First-principles data

Formula & Space group & Case & Theory & Remark & ⁹¹Zr isotropic hyperfine coupling constant [MHz] \\
\hline
monoclinic ZrO₂ & - & nitrogen–chlorine defect pair (N_{O}–Cl_{O}), charge -1, spin 1/2, on the O site with 4 Zr at a mean 2.21 Å and the O site with 3 Zr at a mean 2.09 Å, about C1 symmetry, nucleus: Zr with 7 O at 2.06 to 2.28 Å, 3.11 Å from the atom with the most spin & DD-PBE0 on HSE06 geometries & hardly checked against measurements for such a metal; much of the isotropic part may be the PAW potential's error; the isotropic part is numerically unsure by about 3 MHz; the orbital term is left out, and may be large; the isotropic part lacks core polarization & 31.5 \\
ordered Hf₀.₅Zr₀.₅O₂ & Pc, monoclinic & yttrium–aluminum defect pair (Y_{Hf}–Al_{Zr}), polar orthorhombic phase, Hf and Zr in alternate (001) planes, charge -1, spin 1/2, about C1 symmetry, nucleus: Zr with 7 O at 2.02 to 2.40 Å, 2.4 Å from the atom with the most spin & DD-PBE0 on HSE06 geometries & this charge is never the stable one; the isotropic part is numerically unsure by about 3 MHz; the isotropic part lacks core polarization & 6.49 \\